r2SCAN meta-GGA run on substitutional F at the O site in amorphous InGaZnO4, charge -1, as a fluoride ion, with two electrons trapped near it, with F bonded to Ga at 1.96 Å, Ga at 2.05 Å (remark: a learned potential made the glass; the ion has left its site, so it's more like an interstitial near a neutral vacancy) finished: highest harmonic wavenumber of the defect's atoms, with the host held = 394 cm-1, Bader charge of that F = -0.80 e